Computed values

GeHfTe (space group P4/nmm) was studied in r2SCAN meta-GGA, where its EFG tensor eigenvalue V_zz for Hf equals 4.38 ×10²¹ V/m², its (V_xx − V_yy)/V_zz at the Hf site equals 0.00, its modulus of the hafnium nuclear quadrupole coupling e²Qq/h equals 357 MHz, its highest zero-field quadrupole resonance frequency of the Hf nuclei equals 76.5 MHz, its EFG tensor eigenvalue V_zz for Ge equals -16.7 ×10²¹ V/m² and its (V_xx − V_yy)/V_zz at the Ge site equals 0.00.
Within r2SCAN meta-GGA, Hf3Mn4Nb (space group Pmmm) is found to have an EFG tensor eigenvalue V_zz for Nb of -2.65 ×10²¹ V/m², a (V_xx − V_yy)/V_zz at the Nb site of 0.92, a modulus of the niobium nuclear quadrupole coupling e²Qq/h of 20.5 MHz and a highest zero-field quadrupole resonance frequency of the Nb nuclei of 3.17 MHz.
La6Rh3Zn (space group P21/m) was studied in r2SCAN meta-GGA, where its EFG tensor eigenvalue V_zz for Zn equals -5.13 ×10²¹ V/m², its (V_xx − V_yy)/V_zz at the Zn site equals 0.26, its modulus of the zinc nuclear quadrupole coupling e²Qq/h equals 15.1 MHz and its highest zero-field quadrupole resonance frequency of the Zn nuclei equals 4.48 MHz.
AuBa2S5Zr (space group Cmc21) was studied in r²SCAN+rVV10, where its EFG tensor eigenvalue V_zz for Zr equals -2.99 ×10²¹ V/m², its (V_xx − V_yy)/V_zz at the Zr site equals 0.73, its modulus of the zirconium nuclear quadrupole coupling e²Qq/h equals 12.7 MHz and its highest zero-field quadrupole resonance frequency of the Zr nuclei equals 3.51 MHz.
Ag3CrBr2F6 (space group P-1) was studied in r²SCAN+U, where its EFG tensor eigenvalue V_zz for Cr equals -6.01 ×10²¹ V/m², its (V_xx − V_yy)/V_zz at the Cr site equals 0.27, its modulus of the chromium nuclear quadrupole coupling e²Qq/h equals 21.8 MHz, its highest zero-field quadrupole resonance frequency of the Cr nuclei equals 11.0 MHz, its EFG tensor eigenvalue V_zz for Br equals 24.4 ×10²¹ V/m² and its (V_xx − V_yy)/V_zz at the Br site equals 0.36.
Within r2SCAN meta-GGA, La(SeO4)F (space group C2/m) is found to have an EFG tensor eigenvalue V_zz for F of 2.12 ×10²¹ V/m² and a (V_xx − V_yy)/V_zz at the F site of 0.62.
Within r2SCAN meta-GGA, HfTaCr4 (space group F-43m) is found to have an EFG tensor eigenvalue V_zz for Hf of 0.00 ×10²¹ V/m², an EFG tensor eigenvalue V_zz for Ta of 0.00 ×10²¹ V/m², an EFG tensor eigenvalue V_zz for Cr of -1.24 ×10²¹ V/m², a (V_xx − V_yy)/V_zz at the Cr site of 0.00, a modulus of the chromium nuclear quadrupole coupling e²Qq/h of 4.50 MHz and a highest zero-field quadrupole resonance frequency of the Cr nuclei of 2.25 MHz.
PdRh5Zn6 (space group Cmmm) was studied in r2SCAN meta-GGA, where its EFG tensor eigenvalue V_zz for Pd equals -0.74 ×10²¹ V/m², its (V_xx − V_yy)/V_zz at the Pd site equals 0.60, its modulus of the palladium nuclear quadrupole coupling e²Qq/h equals 11.8 MHz and its highest zero-field quadrupole resonance frequency of the Pd nuclei equals 3.34 MHz.
Within r²SCAN+rVV10, C12H12NaO12Tb (space group C2221) is found to have an EFG tensor eigenvalue V_zz for Na of -0.67 ×10²¹ V/m², a (V_xx − V_yy)/V_zz at the Na site of 0.27, a modulus of the sodium nuclear quadrupole coupling e²Qq/h of 1.68 MHz and a highest zero-field quadrupole resonance frequency of the Na nuclei of 0.848 MHz.
Within r2SCAN meta-GGA, AuCa2Ga7 (space group P-4m2) is found to have an EFG tensor eigenvalue V_zz for Ca of 0.66 ×10²¹ V/m², a (V_xx − V_yy)/V_zz at the Ca site of 0.88, a modulus of the calcium nuclear quadrupole coupling e²Qq/h of 0.656 MHz and a highest zero-field quadrupole resonance frequency of the Ca nuclei of 0.129 MHz.
Within r2SCAN meta-GGA, BMoNb (space group Cmcm) is found to have an EFG tensor eigenvalue V_zz for Nb of 2.03 ×10²¹ V/m², a (V_xx − V_yy)/V_zz at the Nb site of 0.15, a modulus of the niobium nuclear quadrupole coupling e²Qq/h of 15.7 MHz, a highest zero-field quadrupole resonance frequency of the Nb nuclei of 2.62 MHz, an EFG tensor eigenvalue V_zz for Mo of 1.74 ×10²¹ V/m² and a (V_xx − V_yy)/V_zz at the Mo site of 0.13.
Within r2SCAN meta-GGA, NaLi3BaB6O12 (space group R-3) is found to have an EFG tensor eigenvalue V_zz for Na of 1.26 ×10²¹ V/m², a (V_xx − V_yy)/V_zz at the Na site of 0.00, a modulus of the sodium nuclear quadrupole coupling e²Qq/h of 3.17 MHz, a highest zero-field quadrupole resonance frequency of the Na nuclei of 1.58 MHz, an EFG tensor eigenvalue V_zz for Li of 0.23 ×10²¹ V/m² and a (V_xx − V_yy)/V_zz at the Li site of 0.38.
Within r2SCAN meta-GGA, Ag2In3PdY3 (space group P-62m) is found to have an EFG tensor eigenvalue V_zz for Ag of 8.00 ×10²¹ V/m², a (V_xx − V_yy)/V_zz at the Ag site of 0.00, an EFG tensor eigenvalue V_zz for In of -5.24 ×10²¹ V/m², a (V_xx − V_yy)/V_zz at the In site of 0.28, a modulus of the indium nuclear quadrupole coupling e²Qq/h of 97.8 MHz and a highest zero-field quadrupole resonance frequency of the In nuclei of 16.2 MHz.
BiCa2O6Rb3 (space group C2/m) was studied in r2SCAN meta-GGA, where its EFG tensor eigenvalue V_zz for Ca equals 3.52 ×10²¹ V/m², its (V_xx − V_yy)/V_zz at the Ca site equals 0.07, its modulus of the calcium nuclear quadrupole coupling e²Qq/h equals 3.47 MHz, its highest zero-field quadrupole resonance frequency of the Ca nuclei equals 0.743 MHz, its EFG tensor eigenvalue V_zz for Bi equals 7.17 ×10²¹ V/m² and its (V_xx − V_yy)/V_zz at the Bi site equals 0.15.
Ag5AlAu6 (space group Cmmm) was studied in r2SCAN meta-GGA, where its EFG tensor eigenvalue V_zz for Al equals -0.34 ×10²¹ V/m², its (V_xx − V_yy)/V_zz at the Al site equals 0.29, its modulus of the aluminum nuclear quadrupole coupling e²Qq/h equals 1.20 MHz and its highest zero-field quadrupole resonance frequency of the Al nuclei equals 0.355 MHz.
Ge2Hf2TaV (space group Immm) was studied in r2SCAN meta-GGA, where its EFG tensor eigenvalue V_zz for Hf equals -14.3 ×10²¹ V/m², its (V_xx − V_yy)/V_zz at the Hf site equals 0.36, its modulus of the hafnium nuclear quadrupole coupling e²Qq/h equals 1167 MHz, its highest zero-field quadrupole resonance frequency of the Hf nuclei equals 247 MHz, its EFG tensor eigenvalue V_zz for Ta equals -12.7 ×10²¹ V/m² and its (V_xx − V_yy)/V_zz at the Ta site equals 0.26.
C12H10Cu2N4O8 (space group P21/c) was studied in r²SCAN+rVV10, where its EFG tensor eigenvalue V_zz for Cu equals -13.4 ×10²¹ V/m², its (V_xx − V_yy)/V_zz at the Cu site equals 0.47, its modulus of the copper nuclear quadrupole coupling e²Qq/h equals 71.1 MHz and its highest zero-field quadrupole resonance frequency of the Cu nuclei equals 36.8 MHz.
Within r²SCAN+rVV10, In2PbSe2Te2 (space group Cccm) is found to have an EFG tensor eigenvalue V_zz for Pb of -11.8 ×10²¹ V/m², a (V_xx − V_yy)/V_zz at the Pb site of 0.34, an EFG tensor eigenvalue V_zz for In of -6.52 ×10²¹ V/m², a (V_xx − V_yy)/V_zz at the In site of 0.39, a modulus of the indium nuclear quadrupole coupling e²Qq/h of 122 MHz and a highest zero-field quadrupole resonance frequency of the In nuclei of 20.0 MHz.
Au6La5Sr (space group Cmmm) was studied in r2SCAN meta-GGA, where its EFG tensor eigenvalue V_zz for Sr equals -0.70 ×10²¹ V/m², its (V_xx − V_yy)/V_zz at the Sr site equals 0.37, its modulus of the strontium nuclear quadrupole coupling e²Qq/h equals 5.14 MHz and its highest zero-field quadrupole resonance frequency of the Sr nuclei equals 0.847 MHz.
Within r2SCAN meta-GGA, As2CdF13H (space group P21/c) is found to have an EFG tensor eigenvalue V_zz for Cd of 3.69 ×10²¹ V/m², a (V_xx − V_yy)/V_zz at the Cd site of 0.89, an EFG tensor eigenvalue V_zz for H of 4.13 ×10²¹ V/m², a (V_xx − V_yy)/V_zz at the H site of 0.02, a modulus of the hydrogen nuclear quadrupole coupling e²Qq/h of 0.286 MHz and a highest zero-field quadrupole resonance frequency of the H nuclei of 0.215 MHz.
Within r2SCAN meta-GGA, Rb2SnZn (space group Cmcm) is found to have an EFG tensor eigenvalue V_zz for Rb of -1.85 ×10²¹ V/m², a (V_xx − V_yy)/V_zz at the Rb site of 0.35, a modulus of the rubidium nuclear quadrupole coupling e²Qq/h of 5.97 MHz, a highest zero-field quadrupole resonance frequency of the Rb nuclei of 3.04 MHz, an EFG tensor eigenvalue V_zz for Zn of -13.0 ×10²¹ V/m² and a (V_xx − V_yy)/V_zz at the Zn site of 0.31.
La2Mg4PdRu (space group Amm2) was studied in r2SCAN meta-GGA, where its EFG tensor eigenvalue V_zz for Ru equals 12.6 ×10²¹ V/m², its (V_xx − V_yy)/V_zz at the Ru site equals 0.56, its modulus of the ruthenium nuclear quadrupole coupling e²Qq/h equals 140 MHz, its highest zero-field quadrupole resonance frequency of the Ru nuclei equals 39.9 MHz, its EFG tensor eigenvalue V_zz for Pd equals 12.1 ×10²¹ V/m² and its (V_xx − V_yy)/V_zz at the Pd site equals 0.28.
MoNiP2 (space group Pnma) was studied in r2SCAN meta-GGA, where its EFG tensor eigenvalue V_zz for Mo equals 4.50 ×10²¹ V/m², its (V_xx − V_yy)/V_zz at the Mo site equals 0.73, its modulus of the molybdenum nuclear quadrupole coupling e²Qq/h equals 2.39 MHz, its highest zero-field quadrupole resonance frequency of the Mo nuclei equals 0.661 MHz, its EFG tensor eigenvalue V_zz for Ni equals -3.14 ×10²¹ V/m² and its (V_xx − V_yy)/V_zz at the Ni site equals 0.57.
BaNi3S3 (space group P63/m) was studied in r2SCAN meta-GGA, where its EFG tensor eigenvalue V_zz for Ba equals 8.06 ×10²¹ V/m², its (V_xx − V_yy)/V_zz at the Ba site equals 0.00, its modulus of the barium nuclear quadrupole coupling e²Qq/h equals 46.0 MHz, its highest zero-field quadrupole resonance frequency of the Ba nuclei equals 23.0 MHz, its EFG tensor eigenvalue V_zz for Ni equals -4.75 ×10²¹ V/m² and its (V_xx − V_yy)/V_zz at the Ni site equals 0.40.